Computed values

adsorbate-free m-WO3(001), etch step *W + *OH + HF(g) → *W-F + H2O(g) (HF turning OH into H2O; once the site has reacted with 1 HF), 1.08 nm² supercell by HSE06-D3(BJ)//r2SCAN+rVV10 (remark: not checked against measurements; the barrier may be largely the molecule's release from another site) => Ea from the adsorbed state -0.05 eV, ETS relative to the separated reactants -0.54 eV, backward barrier from the adsorbed product state 0.12 eV